Relaxed structures from a DFT study of Pt on Ge's site at the 30° Shockley partial in Ge (Fd-3m)

They can include metastable forms and reference structures, such as a clean host or a free molecule. Learned potentials proposed many of the starting structures, and made any amorphous part.

The defect in the dipole's cell (Ge575Pt), relaxed in r2SCAN:
576
Lattice="21.4749 -19.7064 0.976 20.3655 19.7064 -0.8394 0 0 16.0607" pbc="T T T"
Ge 12.509 9.42 -0.352
Ge 28.732 10.25 -0.259
Ge 17.219 6.136 -0.181
Ge 24.19 6.104 -0.18
Ge 19.54 6.949 -0.157
Ge 26.48 6.96 -0.191
Ge 19.508 9.41 -0.194
Ge 26.416 9.411 -0.16
Ge 14.847 10.231 -0.235
Ge 21.83 10.204 -0.181
Ge 14.89 12.7 -0.19
Ge 17.274 3.678 -0.108
Ge 21.852 12.663 -0.073
Ge 17.236 13.503 -0.112
Ge 24.161 13.503 -0.118
Ge 24.204 15.962 -0.057
Ge 17.289 15.966 -0.032
Ge 19.635 16.773 0.016
Ge 15.195 0.398 0.068
Ge 12.931 -0.435 0.153
Ge 12.966 -2.906 0.289
Ge 26.89 -2.864 0.262
Ge 29.331 -6.947 0.421
Ge 10.738 -6.308 0.47
Ge 31.667 -6.09 0.523
Ge 10.736 -3.901 0.466
Ge 31.67 -3.593 0.462
Ge 8.396 -7.026 0.602
Ge 6.139 -2.899 0.715
Ge 34.042 -2.835 0.882
Ge 6.202 -0.412 0.887
Ge 3.946 0.425 0.989
Ge 41.302 -0.447 1.136
Ge 39.017 0.405 1.181
Ge 4.234 2.885 1.211
Ge 6.603 3.688 1.285
Ge 34.263 -0.386 1.352
Ge 6.649 6.156 1.368
Ge 34.562 3.767 1.498
Ge 34.582 6.206 1.542
Ge 8.999 6.941 1.575
Ge 11.353 10.269 1.632
Ge 11.431 2.804 1.75
Ge 32.256 3.001 1.718
Ge 13.704 6.128 1.733
Ge 29.947 7.012 1.673
Ge 29.928 9.451 1.703
Ge 9.596 -0.66 1.799
Ge 13.75 3.663 1.823
Ge 27.655 6.158 1.806
Ge 16.031 6.947 1.809
Ge 23.015 6.893 1.818
Ge 16.015 9.409 1.783
Ge 18.347 10.214 1.816
Ge 18.448 2.844 1.923
Ge 25.412 2.869 1.918
Ge 20.761 3.646 1.919
Ge 27.705 3.704 1.856
Ge 20.702 6.093 1.851
Ge 22.841 9.32 1.865
Ge 25.188 10.206 1.866
Ge 18.398 12.674 1.9
Ge 25.283 12.661 1.881
Ge 30.091 -0.392 2.015
Ge 25.55 0.412 2.011
Ge 20.747 13.43 1.997
Ge 20.773 15.925 2.025
Ge 23.078 16.802 1.977
Ge 16.281 -0.429 2.13
Ge 23.252 -0.42 2.051
Ge 11.746 0.377 2.135
Ge 18.58 0.393 2.083
Ge 18.769 -16.824 2.199
Ge 21.088 -15.986 2.18
Ge 21.068 -3.692 2.205
Ge 16.418 -2.883 2.224
Ge 23.381 -2.874 2.208
Ge 21.138 -13.526 2.252
Ge 16.524 -12.689 2.31
Ge 23.465 -12.708 2.266
Ge 16.523 -10.238 2.336
Ge 23.482 -10.246 2.296
Ge 18.835 -9.42 2.295
Ge 25.812 -9.432 2.341
Ge 18.812 -6.966 2.28
Ge 25.801 -6.968 2.319
Ge 21.126 -6.148 2.267
Ge 14.125 -3.715 2.294
Ge 28.086 -3.68 2.315
Ge 14.169 -6.169 2.35
Ge 28.13 -6.146 2.4
Ge 9.575 -3.018 2.44
Ge 30.407 -2.819 2.395
Ge 32.241 0.644 2.357
Ge 30.497 -10.279 2.505
Ge 11.885 -9.461 2.461
Ge 11.877 -7.024 2.487
Ge 32.848 -6.95 2.567
Ge 7.233 -6.229 2.63
Ge 7.269 -3.786 2.669
Ge 35.199 -6.168 2.781
Ge 7.581 0.379 2.806
Ge 35.242 -3.7 2.87
Ge 37.613 -2.902 2.956
Ge 2.83 -0.428 2.992
Ge 0.549 0.419 3.053
Ge 37.894 -0.442 3.181
Ge 35.638 0.398 3.276
Ge 7.804 2.827 3.273
Ge 35.698 2.884 3.451
Ge 10.179 6.082 3.619
Ge 33.424 7.011 3.569
Ge 10.176 3.586 3.684
Ge 31.095 3.887 3.691
Ge 31.086 6.293 3.692
Ge 12.515 6.938 3.716
Ge 12.524 9.422 3.67
Ge 19.633 9.362 3.731
Ge 28.765 10.239 3.737
Ge 17.202 6.119 3.83
Ge 19.529 6.917 3.841
Ge 26.488 6.975 3.818
Ge 26.445 9.427 3.822
Ge 14.866 10.238 3.788
Pt 21.853 10.276 3.831
Ge 14.886 12.711 3.827
Ge 14.943 2.844 3.875
Ge 21.947 2.859 3.945
Ge 28.865 2.893 3.861
Ge 17.266 3.662 3.91
Ge 24.244 3.695 3.922
Ge 24.177 6.157 3.858
Ge 17.23 13.51 3.902
Ge 24.197 13.554 3.91
Ge 28.903 0.422 3.994
Ge 17.274 15.973 3.989
Ge 24.241 16.007 3.96
Ge 19.611 16.805 4.019
Ge 19.793 -0.416 4.082
Ge 26.638 -0.413 4.072
Ge 15.07 0.393 4.119
Ge 22.092 0.405 4.055
Ge 21.921 12.66 4.072
Ge 22.221 -16.815 4.18
Ge 17.636 -15.984 4.23
Ge 24.561 -15.985 4.201
Ge 17.593 -3.697 4.232
Ge 24.561 -3.697 4.24
Ge 19.896 -2.872 4.201
Ge 12.763 -0.46 4.234
Ge 17.671 -13.526 4.296
Ge 24.62 -13.524 4.277
Ge 19.986 -12.702 4.269
Ge 26.961 -12.714 4.341
Ge 19.993 -10.244 4.298
Ge 22.314 -9.427 4.3
Ge 15.343 -6.973 4.345
Ge 22.293 -6.969 4.284
Ge 17.65 -6.151 4.289
Ge 24.616 -6.155 4.31
Ge 12.969 -2.907 4.312
Ge 26.875 -2.862 4.281
Ge 13.061 -10.264 4.435
Ge 26.989 -10.244 4.364
Ge 15.362 -9.422 4.352
Ge 29.338 -6.948 4.435
Ge 29.329 -9.431 4.483
Ge 10.695 -6.174 4.491
Ge 31.677 -6.094 4.533
Ge 10.68 -3.712 4.498
Ge 31.689 -3.6 4.471
Ge 8.401 -7.021 4.614
Ge 6.198 -2.907 4.721
Ge 6.409 -0.444 4.833
Ge 34.079 -2.857 4.877
Ge 32.311 0.637 4.923
Ge 4.102 0.412 4.951
Ge 41.232 -0.426 5.184
Ge 4.257 2.881 5.212
Ge 34.448 -0.423 5.257
Ge 38.944 0.412 5.253
Ge 6.619 3.682 5.279
Ge 6.66 6.152 5.372
Ge 34.584 3.777 5.479
Ge 32.289 2.99 5.598
Ge 34.589 6.213 5.55
Ge 9.006 6.941 5.585
Ge 11.354 10.273 5.646
Ge 29.945 7.019 5.738
Ge 29.93 9.456 5.739
Ge 11.407 2.797 5.781
Ge 13.742 3.655 5.845
Ge 13.708 6.129 5.755
Ge 27.65 6.164 5.82
Ge 16.046 6.952 5.825
Ge 23.001 7.065 5.826
Ge 16.087 9.419 5.78
Ge 22.975 9.57 5.834
Ge 18.462 10.222 5.781
Ge 30.264 -0.365 5.921
Ge 18.467 2.868 5.938
Ge 25.406 2.873 5.937
Ge 20.778 3.693 5.937
Ge 27.698 3.709 5.864
Ge 20.721 6.155 5.863
Ge 25.326 10.253 5.857
Ge 18.411 12.686 5.895
Ge 25.333 12.698 5.892
Ge 20.71 13.581 5.978
Ge 20.76 16.026 6.027
Ge 23.092 16.83 5.985
Ge 16.327 -0.42 6.096
Ge 23.224 -0.419 6.099
Ge 18.617 0.412 6.066
Ge 25.512 0.415 6.075
Ge 18.754 -16.819 6.224
Ge 21.079 -15.983 6.202
Ge 21.065 -3.692 6.223
Ge 16.427 -2.877 6.231
Ge 23.376 -2.874 6.226
Ge 21.133 -13.524 6.271
Ge 16.529 -12.684 6.317
Ge 23.461 -12.701 6.285
Ge 16.524 -10.234 6.349
Ge 23.482 -10.24 6.312
Ge 18.836 -9.418 6.311
Ge 18.81 -6.964 6.3
Ge 25.808 -6.96 6.333
Ge 21.124 -6.148 6.285
Ge 14.135 -3.714 6.316
Ge 28.104 -3.661 6.324
Ge 11.576 0.361 6.258
Ge 11.887 -9.463 6.446
Ge 25.814 -9.425 6.359
Ge 11.884 -7.027 6.449
Ge 14.177 -6.168 6.358
Ge 28.141 -6.133 6.41
Ge 30.437 -2.801 6.394
Ge 30.501 -10.28 6.518
Ge 32.845 -6.947 6.586
Ge 9.556 -2.991 6.592
Ge 7.267 -6.205 6.653
Ge 7.263 -3.772 6.717
Ge 35.192 -6.16 6.804
Ge 35.229 -3.69 6.905
Ge 7.396 0.422 6.936
Ge 37.591 -2.888 6.98
Ge 2.905 -0.407 6.952
Ge 0.614 0.42 7.024
Ge 37.744 -0.418 7.246
Ge 9.533 -0.639 7.265
Ge 7.768 2.854 7.309
Ge 35.442 0.448 7.359
Ge 35.654 2.916 7.475
Ge 10.172 6.089 7.638
Ge 33.429 7.012 7.582
Ge 10.158 3.596 7.706
Ge 31.153 3.702 7.689
Ge 31.134 6.165 7.696
Ge 12.513 6.942 7.731
Ge 12.539 9.425 7.672
Ge 24.165 6.185 7.845
Ge 26.484 6.972 7.833
Ge 19.547 9.428 7.848
Ge 14.891 10.236 7.784
Ge 28.776 10.261 7.758
Ge 14.894 12.705 7.833
Ge 29.072 0.448 7.945
Ge 14.968 2.856 7.889
Ge 28.864 2.896 7.867
Ge 17.283 3.69 7.924
Ge 24.234 3.715 7.921
Ge 17.234 6.149 7.851
Ge 19.555 6.968 7.87
Ge 26.478 9.42 7.852
Ge 21.858 10.265 7.904
Ge 17.236 13.51 7.901
Ge 24.172 13.525 7.908
Ge 21.941 2.866 7.959
Ge 21.85 12.72 7.962
Ge 17.287 15.976 7.991
Ge 24.209 15.982 7.974
Ge 19.615 16.836 8.044
Ge 19.747 -0.415 8.11
Ge 26.764 -0.41 8.05
Ge 15.202 0.407 8.099
Ge 22.046 0.408 8.083
Ge 22.235 -16.814 8.187
Ge 17.613 -15.981 8.25
Ge 24.574 -15.987 8.205
Ge 17.587 -3.693 8.249
Ge 19.89 -2.871 8.218
Ge 12.938 -0.427 8.184
Ge 17.659 -13.522 8.314
Ge 24.628 -13.526 8.285
Ge 19.979 -12.703 8.287
Ge 26.969 -12.721 8.35
Ge 19.992 -10.244 8.314
Ge 22.314 -9.425 8.316
Ge 22.299 -6.966 8.298
Ge 17.64 -6.149 8.306
Ge 24.623 -6.149 8.324
Ge 24.568 -3.689 8.252
Ge 12.973 -2.899 8.321
Ge 26.89 -2.863 8.291
Ge 26.991 -10.249 8.375
Ge 15.357 -9.429 8.368
Ge 15.333 -6.978 8.363
Ge 29.333 -6.947 8.45
Ge 13.045 -10.246 8.45
Ge 29.329 -9.431 8.495
Ge 10.755 -6.298 8.501
Ge 10.745 -3.892 8.498
Ge 31.671 -3.592 8.492
Ge 8.419 -7.015 8.632
Ge 31.669 -6.089 8.551
Ge 6.145 -2.886 8.746
Ge 34.042 -2.833 8.909
Ge 6.207 -0.402 8.918
Ge 3.951 0.438 9.023
Ge 41.292 -0.405 9.165
Ge 39.006 0.425 9.21
Ge 4.235 2.895 9.241
Ge 6.605 3.693 9.316
Ge 34.264 -0.384 9.381
Ge 6.652 6.159 9.398
Ge 34.561 3.769 9.528
Ge 34.581 6.208 9.572
Ge 9.002 6.944 9.605
Ge 32.256 3.002 9.747
Ge 29.951 7.013 9.7
Ge 29.944 9.452 9.734
Ge 11.363 10.272 9.654
Ge 9.602 -0.65 9.832
Ge 11.437 2.813 9.782
Ge 13.717 6.139 9.767
Ge 27.658 6.158 9.829
Ge 16.046 6.96 9.841
Ge 16.039 9.424 9.818
Ge 25.41 2.879 9.932
Ge 13.757 3.672 9.855
Ge 27.706 3.704 9.883
Ge 20.713 6.141 9.89
Ge 23.025 6.964 9.879
Ge 23.011 9.416 9.895
Ge 18.367 10.239 9.855
Ge 25.318 10.235 9.866
Ge 18.381 12.701 9.92
Ge 25.315 12.685 9.894
Ge 30.092 -0.391 10.044
Ge 25.549 0.417 10.032
Ge 18.46 2.863 9.957
Ge 20.772 3.684 9.956
Ge 20.702 13.535 9.975
Ge 20.753 15.991 10.034
Ge 23.078 16.814 10.006
Ge 23.252 -0.417 10.079
Ge 18.587 0.409 10.115
Ge 18.761 -16.809 10.229
Ge 21.087 -15.984 10.21
Ge 21.069 -3.691 10.235
Ge 23.382 -2.872 10.237
Ge 16.288 -0.42 10.161
Ge 11.752 0.385 10.165
Ge 21.138 -13.526 10.282
Ge 16.524 -12.687 10.34
Ge 23.465 -12.707 10.296
Ge 23.482 -10.246 10.325
Ge 18.834 -9.42 10.326
Ge 18.813 -6.966 10.311
Ge 25.802 -6.968 10.348
Ge 21.126 -6.147 10.297
Ge 14.131 -3.711 10.326
Ge 28.088 -3.681 10.342
Ge 16.423 -2.876 10.255
Ge 16.52 -10.237 10.367
Ge 25.812 -9.432 10.37
Ge 14.175 -6.165 10.382
Ge 28.131 -6.147 10.429
Ge 30.407 -2.818 10.424
Ge 32.241 0.645 10.387
Ge 30.504 -10.277 10.529
Ge 11.897 -9.459 10.493
Ge 11.884 -7.021 10.52
Ge 9.584 -3.007 10.472
Ge 32.85 -6.948 10.595
Ge 7.257 -6.213 10.657
Ge 7.279 -3.774 10.697
Ge 35.2 -6.166 10.807
Ge 7.581 0.378 10.842
Ge 35.242 -3.698 10.899
Ge 37.61 -2.899 10.982
Ge 2.832 -0.42 11.021
Ge 0.549 0.425 11.089
Ge 37.895 -0.438 11.21
Ge 35.638 0.399 11.306
Ge 7.802 2.826 11.305
Ge 35.697 2.886 11.482
Ge 10.178 6.082 11.649
Ge 33.425 7.011 11.6
Ge 10.173 3.585 11.714
Ge 31.096 3.887 11.722
Ge 31.086 6.294 11.722
Ge 12.512 6.939 11.745
Ge 12.517 9.424 11.696
Ge 26.501 6.969 11.849
Ge 14.852 10.241 11.812
Ge 28.787 10.238 11.774
Ge 14.949 2.853 11.907
Ge 28.865 2.894 11.89
Ge 17.272 3.678 11.942
Ge 24.252 3.679 11.944
Ge 17.218 6.138 11.868
Ge 24.198 6.134 11.881
Ge 19.541 6.953 11.891
Ge 19.524 9.413 11.867
Ge 26.479 9.419 11.86
Ge 21.84 10.237 11.891
Ge 14.877 12.713 11.858
Ge 17.218 13.517 11.931
Ge 24.179 13.515 11.92
Ge 28.903 0.421 12.023
Ge 21.949 2.859 11.973
Ge 21.86 12.695 11.96
Ge 17.27 15.979 12.018
Ge 24.225 15.974 11.981
Ge 19.794 -0.417 12.111
Ge 26.639 -0.415 12.093
Ge 15.074 0.4 12.149
Ge 22.093 0.405 12.085
Ge 19.607 16.809 12.058
Ge 22.221 -16.811 12.212
Ge 24.561 -15.983 12.233
Ge 19.897 -2.872 12.231
Ge 17.633 -15.978 12.263
Ge 17.67 -13.522 12.329
Ge 24.621 -13.522 12.308
Ge 19.987 -12.704 12.301
Ge 19.993 -10.245 12.329
Ge 22.314 -9.428 12.33
Ge 22.294 -6.969 12.314
Ge 17.651 -6.151 12.32
Ge 24.617 -6.156 12.339
Ge 17.594 -3.698 12.262
Ge 24.562 -3.698 12.268
Ge 12.972 -2.904 12.343
Ge 26.876 -2.865 12.306
Ge 12.767 -0.456 12.264
Ge 26.962 -12.712 12.371
Ge 26.991 -10.243 12.391
Ge 15.362 -9.424 12.387
Ge 15.345 -6.974 12.378
Ge 13.061 -10.265 12.473
Ge 29.332 -9.43 12.509
Ge 29.339 -6.946 12.464
Ge 10.699 -6.173 12.524
Ge 10.683 -3.71 12.529
Ge 31.69 -3.6 12.501
Ge 8.405 -7.02 12.646
Ge 31.679 -6.094 12.563
Ge 6.184 -2.925 12.75
Ge 34.08 -2.858 12.908
Ge 6.4 -0.458 12.862
Ge 4.099 0.409 12.983
Ge 32.311 0.637 12.954
Ge 41.228 -0.425 13.22
Ge 4.255 2.878 13.244
Ge 34.449 -0.423 13.288
Ge 38.941 0.413 13.284
Ge 6.616 3.68 13.311
Ge 6.658 6.15 13.402
Ge 34.584 3.776 13.511
Ge 32.288 2.99 13.63
Ge 34.588 6.213 13.582
Ge 9.003 6.94 13.614
Ge 11.345 10.272 13.674
Ge 11.401 2.79 13.811
Ge 13.698 6.121 13.786
Ge 29.947 7.017 13.771
Ge 16.019 9.412 13.829
Ge 29.923 9.453 13.786
Ge 13.734 3.649 13.875
Ge 27.7 3.704 13.896
Ge 20.71 6.13 13.904
Ge 27.655 6.161 13.856
Ge 16.03 6.946 13.858
Ge 23.024 6.943 13.885
Ge 22.999 9.394 13.877
Ge 18.346 10.225 13.863
Ge 25.303 10.22 13.876
Ge 18.382 12.686 13.932
Ge 25.301 12.671 13.917
Ge 30.264 -0.366 13.951
Ge 18.461 2.858 13.968
Ge 25.415 2.852 13.959
Ge 20.771 3.674 13.968
Ge 20.71 13.504 13.983
Ge 20.765 15.965 14.04
Ge 23.088 16.804 14.012
Ge 16.323 -0.425 14.126
Ge 23.225 -0.426 14.126
Ge 18.613 0.404 14.096
Ge 25.516 0.4 14.099
Ge 21.079 -15.986 14.236
Ge 18.753 -16.818 14.254
Ge 21.134 -13.526 14.304
Ge 23.461 -12.702 14.316
Ge 23.484 -10.24 14.342
Ge 18.837 -9.42 14.342
Ge 18.811 -6.966 14.331
Ge 21.124 -6.151 14.315
Ge 14.133 -3.717 14.346
Ge 21.065 -3.695 14.253
Ge 16.425 -2.881 14.261
Ge 23.377 -2.879 14.254
Ge 11.57 0.354 14.287
Ge 16.529 -12.685 14.351
Ge 16.525 -10.236 14.383
Ge 25.817 -9.425 14.388
Ge 25.809 -6.959 14.363
Ge 14.175 -6.171 14.39
Ge 28.141 -6.133 14.44
Ge 28.103 -3.66 14.353
Ge 30.438 -2.802 14.425
Ge 30.494 -10.28 14.547
Ge 11.883 -9.465 14.486
Ge 11.881 -7.029 14.483
Ge 32.843 -6.948 14.618
Ge 9.546 -3.003 14.62
Ge 7.241 -6.226 14.678
Ge 7.251 -3.789 14.746
Ge 35.19 -6.161 14.84
Ge 35.229 -3.69 14.938
Ge 37.593 -2.892 15.014
Ge 2.9 -0.427 14.977
Ge 7.389 0.411 14.965
Ge 0.612 0.408 15.059
Ge 9.526 -0.65 15.293
Ge 37.745 -0.422 15.278
Ge 7.763 2.845 15.338
Ge 35.442 0.446 15.391
Ge 35.655 2.913 15.507
Ge 33.428 7.011 15.614
Ge 10.151 3.589 15.736
Ge 31.153 3.701 15.721
Ge 10.164 6.083 15.668
Ge 31.133 6.164 15.731
Ge 12.502 6.936 15.761
Ge 14.96 2.847 15.917
Ge 28.864 2.894 15.901
Ge 29.072 0.446 15.976
Ge 21.94 2.842 15.986
Ge 24.245 3.658 15.956
Ge 19.743 -0.425 16.139
Ge 26.764 -0.411 16.084
Ge 22.043 0.39 16.11
Ge 22.235 -16.823 16.222
Ge 24.573 -15.992 16.237
Ge 19.888 -2.878 16.247
Ge 17.615 -15.987 16.284
Ge 17.66 -13.527 16.347
Ge 24.627 -13.529 16.316
Ge 19.979 -12.704 16.318
Ge 19.994 -10.245 16.345
Ge 22.316 -9.425 16.347
Ge 22.299 -6.966 16.329
Ge 17.638 -6.153 16.336
Ge 17.584 -3.698 16.279
Ge 24.568 -3.69 16.283
Ge 26.968 -12.723 16.38
Ge 26.99 -10.25 16.407
Ge 15.357 -9.43 16.401
Ge 15.332 -6.98 16.394
Ge 24.623 -6.15 16.354
Ge 13.044 -10.248 16.485
Ge 29.328 -9.432 16.527
